rev-vdW-DF2 gives a parallel-aligned van der Waals bilayer of MoSi₂N₄ with an AbBcBbA bottom layer and a BcCaCcB top layer (under a vertical pressure of 1 GPa, sites lettered from the bottom, anions in capitals) (remark: not checked against measurements) a valence band maximum relative to the vacuum above of -5.374 eV and a conduction band minimum relative to the vacuum above of -3.822 eV.
PBEsol ΔSCF on r²SCAN+rVV10 geometries gives a C atom (in C7H11HfN; bonded to H, 2 C and Hf; one of 5 alike) of the adsorbed product of the step O-H* + O-Hf(C5H5)(NMe2)2* → (O)2Hf(C5H5)(NMe2)* + HNMe2 (earlier: HfCp(NMe2)3 binds at O-H and loses NMe2 as HNMe2) on amorphous HfO₂ surface at a coverage of 6.7 OH per nm² (coverage 0.84 per nm²) (remark: its lab check passed, but had no case like this; one small patch, and a learned potential made the glass; the product may have lower forms) a core-level C 1s binding energy (from the vacuum level of the adsorbate-free surface, calibrated to one measured line) of 289.20 eV.
rev-vdW-DF2 on r²SCAN+rVV10 geometries predicts that one He atom in amorphous MgAl2O4 (at one cell's bottleneck, in a ring of 4 Al and 4 O atoms, centred 1.67 Å from the nearest atom of the undisturbed glass, closest contact He to Al 2.00 Å) (remark: not checked against measurements; a learned potential made the glass; bonds of the glass change) has a barrier to permeation (highest point of the easiest path through the glass, relative to the free gas) of 1.85 eV and a barrier to diffusion (highest point of the easiest path through the glass, relative to the lowest site) of 1.56 eV.
rev-vdW-DF2 predicts that SiH₃CH₃* dissociation to SiH₂CH₃* and H* on CH₃-precovered (10.3 nm⁻²), Si-terminated C54-TiSi₂(111) (1.36 nm² cell) (remark: this method missed its lab check on clean surfaces' barriers; the layer has a lower arrangement that the search missed; the barrier may be too high, as the path starts above the reactants' lowest state; the surface itself rearranges; counts from the reactant's rearranged layer; may include a further rebuilding of the surface; it binds differently on the clean surface; the clean surface's value is doubtful) has an energy of the transition state less that on the clean surface, both relative to the gas of 2.42 eV.
r²SCAN+rVV10//rev-vdW-DF2 gives the reaction W(CH3)6(g) + 6 HCOOH(g) → W(s) + 12 CO(g) + 15 H2(g) (remark: this method missed its lab check, putting depositions too far uphill) an electronic reaction energy of 15.83 eV, a reaction free energy with each gas at 1 bar (200 °C) of -0.11 eV, a reaction free energy with each gas at 1 bar (300 °C) of -2.74 eV and a reaction free energy with each gas at 1 bar (400 °C) of -5.38 eV.
optB88-vdW//rev-vdW-DF2 predicts that the breakup of surface-bound ScI₂ into an adsorbed ScI fragment and one iodine adatom on the scandium/silicon-terminated (010) face of ScSi (c the shortest axis, b the longest) (remark: the same calculation in rev-vdW-DF2 missed its lab check) has an activation barrier from the adsorbed reactant of 0.92 eV.
HSE06 at r²SCAN's lattice gives the complex formed by Si on the Hf site and a F dopant on an O site in hafnon (HfSiO₄) (charge 0, C1 symmetry) a bond length F-Si (at the defect) of 1.616 Å.
HISS predicts that an O vacancy near the interface of amorphous La2O3 on amorphous HfO2 (4.9 Å into the amorphous La2O3 from interface 1, at a site bonded to 4 La) (remark: one site in one model; the defect moves or rebonds away from this site; not converged with the cell's size; a lower structure may be missing; the same calculation in HSE06 missed its lab check) has a transition level above valence band of amorphous La2O3 (+2/+1) of 4.17 eV.
rev-vdW-DF2 gives Al(CH₃)₃ adsorbed on the I-precovered (5.2 nm⁻²), Al/Sc-terminated Al₃Sc(111) surface (1.16 nm² cell) (remark: this method missed its lab check on clean surfaces) an adsorption energy (negative if bound) of -0.57 eV.
DD-PBE0 on HSE06 geometries predicts that a Bi dopant on an Al site in α-Al₂O₃ (charge -1, spin 1/2, about C3 symmetry, nucleus: Al with 6 O at 1.80 to 1.99 Å, 3.92 Å from the atom with the most spin, mean of 3 alike) has a quadrupole coupling eQVzz/h of ²⁷Al of -5.27 MHz and a net spin on the atom (in its Voronoi cell) of 0.002 electrons.
TASK on r²SCAN+rVV10 geometries gives γ-InSe (R3m) with 2 at.% of the Se sublattice occupied by Br (3.4×10^20 cm^-3) (bulk layered crystal, periodic array of neutral dopants, site beside 3 In (in its layer's upper half, along z), at the undoped r2SCAN+rVV10 lattice, site symmetry 3m, no spin-orbit coupling) (remark: the same calculation in HSE06 missed its lab check; another form is close in energy, and other methods may prefer it) a theoretical change in the band gap (undoped host with as many electrons in jellium) of -0.012 eV.
RPBE on r²SCAN geometries gives an extra Nb atom in amorphous TiB2 (relaxed from the largest voids, mean over sites) (remark: the same calculation in r2SCAN missed its lab check; a learned potential made the glass; the glass settled further at some sites; an estimate, as the glass settled further at some sites; single hops understate the barrier to diffusion) a solution energy at the easiest hop's saddle (against bulk Nb) of 1.57 eV.
LAK on r²SCAN geometries predicts that an O atom (bonded to 1 In, 1 Ga and 2 Zn; 2.88 Å from the defect) at an O vacancy holding one H (charge +1; as H on metal; the missing O was bonded to 2 In and 1 Ga; nearest metals In at 2.1 Å, In at 2.3 Å, Ga at 2.7 Å, Zn at 3.0 Å and Ga at 3.2 Å) in amorphous In-Ga-Zn-O (In:Ga:Zn = 2:1:3) (remark: such values missed their lab check; a learned potential made the glass; includes a lasting rearrangement of the glass; the sign means little, as η is near 1) has a quadrupole coupling C_Q of ¹⁷O of -3.06 MHz.
DFT (PBEsol) gives the complex formed by a monovacancy and an interstitial B atom in Al (Fm-3m, No. 225) (remark: not checked against measurements) a formation energy relative to that of B's most stable site of 0.80 eV.
r2SCAN meta-GGA predicts that Ta in the fcc-Cu Σ9(111)/(-1-15)[1-10] asymmetric tilt GB (substituting for Cu 1.4 Å from the boundary plane, one solute atom per 1.00 nm²) (remark: this method missed its lab check) has a segregation energy from a substitutional site in bulk Cu (negative if bound) of -0.29 eV.
LAK on r²SCAN geometries predicts that an O atom (bonded to 1 In and 2 Ga; to 2 In and 2 Ga without the defect; 2.87 Å from the defect) at an O vacancy with one H 6.8 Å away (charge +1; as H on metal; the missing O was bonded to 2 In, 1 Ga and 1 Zn; the metals nearest to the vacant site are Zn at 1.9 Å, In at 1.9 Å, Ga at 2.3 Å, In at 2.5 Å and In at 3.4 Å) in amorphous In-Ga-Zn oxide (In:Ga:Zn = 3:2:1) (remark: such values missed their lab check; a learned potential made the glass; includes a lasting rearrangement of the glass) has a quadrupole coupling C_Q of ¹⁷O of 4.23 MHz.